formula  symmetry  case  theory  remark  result  measured
trigonal Mn6N  P-31m, #162  ε_biax = -0.8% in the (0001) plane  SevenNet-l3i5 (machine-learned potential)  -  energy relative to the unstrained cell 0.984 meV/atom; mean in-plane stress, positive in tension -1.998 GPa  -
hexagonal cadmium oxide  P63/mmc, #194  -  v2-sregTM  -  calculated band gap 0.0 eV  CdO (phase not stated): band gap 0.84 eV (100 K, indirect, thermoreflectance)
monoclinic Li5InO4  C2/m, #12  -  r2SCAN meta-GGA  doubtful  hole mass (harmonic mean over directions) 1.058 m_e  -
ScCu2Al3  P6/mmm  -  HSE06 hybrid DFT  -  bulk modulus 105 GPa  -
tetragonal GeNb2SiSb2  P-4m2, #115  -  r2SCAN meta-GGA  -  lattice constant a 3.692 Å; lattice constant c 8.228 Å; density 7.849 g/cm³; mean distance to the nearest neighbour 2.730 Å  -
monoclinic K2GeBr4  C2/m, #12  ε_biax = +1% in the (001) plane  DFT (PBEsol)  -  volume 31 Å³/atom  -
orthorhombic Nb2CSi  Pmm2, #25  -  HSE12+SOC  -  volume 14 Å³/atom  -
HfTi4VN6  P4/mmm  -  r2SCAN+SOC  doubtful: it includes the strain energy of another functional's geometry  energy of formation -1.8 eV/atom  -
LaY2Cd  Pmm2  on the lattice of LaY2In  MS-PBEl  -  density of states within about 0.2 eV of the Fermi level 1.198 states/eV per atom; mean Fermi velocity 2.360 10⁵ m/s  -
tetragonal LiCuInAlTe4  I-4, #82  +1% [110] uniaxial strain  DFT (PBEsol)  -  volume 29 Å³/atom  -
tetragonal Cu5Sn2  P4/mmm, #123  -  HSE06 hybrid DFT  -  calculated band gap 0.0 eV  -
monoclinic W2AlC  Cm, #8  -  SG4  -  density of states within about 0.4 eV of the Fermi level 0.618 states/eV per atom  -
tetragonal Cs2SnF3Br  I4mm, #107  -  DFT (PBEsol)  doubtful  lowest optical phonon at the zone centre (negative if imaginary) -62.86 cm⁻¹  -
Na2ThP2  P-3m1  +1.5% uniaxial strain along [0001]  r2SCAN+SOC  -  volume 25 Å³/atom  -
SiGe  P3m1  +1.5% biaxial strain in the (0001) plane  LAK  -  calculated band gap 1.1 eV  Si0.5Ge0.5 (alloy, amorphous): optical gap 1.45 eV (film, hydrogenated a-Si,Ge:H, about 50 at.% Ge, glow discharge, Tauc plot)
tetragonal BaCuAlSi2  I-4m2, #119  +1.6% [001] uniaxial strain  r2SCAN+SOC  -  density of states within about 0.2 eV of the Fermi level 0.219 states/eV per atom; energy relative to the unstrained cell 1.611 meV/atom; uniaxial stress, positive in tension 1.486 GPa  -
tetragonal BaCa2MgO  P4/mmm, #123  -  HSE06 hybrid DFT  -  calculated band gap 0.0 eV  -
orthorhombic Mg2Cd2Se3S  Imm2, #44  -  HSE06 hybrid DFT  -  density 5.329 g/cm³; mean distance to the nearest neighbour 2.692 Å; lattice constant a 5.522 Å; lattice constant b 5.525 Å; lattice constant c 11.08 Å; mean distance from S to its 6 nearest neighbours 2.730 Å  -
trigonal Hf2SSe2Te  P3m1, #156  -  r2SCAN+SOC  -  density of states within about 0.2 eV of the Fermi level 0.146 states/eV per atom  -
MgTe  R-3m  -  HSE06+D3  -  lattice constant a 4.615 Å; lattice constant c 21.42 Å; density 3.831 g/cm³; mean distance to the nearest neighbour 2.777 Å; shortest distance from Te to its first shell of neighbours 2.777 Å; longest distance from Te to its first shell of neighbours 2.881 Å  MgTe (wurtzite, P63mc): density 3.85 g/cm³
rhombohedral HgGa4As4Se  R3m, #160  -  HSE06 hybrid DFT  -  lowest optical phonon at the zone centre (negative if imaginary) 26.91 cm⁻¹  -
monoclinic Sr5N2S2  C2/m, #12  -  r2SCAN meta-GGA  doubtful  mean electronic relative permittivity 5.137; long-wavelength refractive index (mean over directions) 2.267  -
tetragonal BaAu2Zn2  I4/mmm, #139  -  HSE12s  -  density of states within about 0.2 eV of the Fermi level 0.414 states/eV per atom  -
tetragonal CoNiZn2  P4/mmm, #123  -  DFT (PBEsol)  -  lowest optical phonon at the zone centre (negative if imaginary) 153.6 cm⁻¹  -
ScNaSSe  R3m  on the lattice of ScAgSSe  HSE06 hybrid DFT  -  calculated smallest direct gap 3.381 eV  -
trigonal BeZnSe2  P3m1, #156  -3% [0001] uniaxial strain  r2SCAN meta-GGA  -  volume 20 Å³/atom  -
orthorhombic V2TiWS8  Pmm2, #25  -  HSE06+D3(BJ)  -  calculated band gap 0.0 eV  -
tetragonal MnFeGa  I4mm, #107  -  HSE12s  -  density of states within about 0.2 eV of the Fermi level 0.512 states/eV per atom; spin polarisation near the Fermi level -55.67 %; largest spin moment on one atom 4.168 μB  -
rhombohedral SrZnC2O6  R-3, #148  -  DFT (PBEsol)  -  calculated smallest direct gap 4.755 eV  -
trigonal CsKSeS  P3m1, #156  -  DFT (PBEsol)  -  bulk modulus 16 GPa  -
BaScSb  P4/nmm  -  DFT (PBEsol)  -  lattice constant a 4.612 Å; lattice constant c 8.962 Å; density 5.297 g/cm³; mean distance to the nearest neighbour 3.147 Å; mean distance from Sc to its 8 nearest neighbours 3.120 Å  -
hexagonal BaNiAs  P-6m2, #187  -  rSCAN  -  calculated band gap 0.0 eV  -